Simulation summary

compound  system  functional  result
orthorhombic calcium titanate  (100) facet, 8.2 Å thick layer  DFT (PBEsol)  E_surf 1.13 J/m^2
LiMgN (lithium magnesium nitride)  thin (101)-oriented layer, ≈12 Å thick, Li → Cu substitution at the outermost Li sites  rev-vdW-DF2  ionization energy 3.63 eV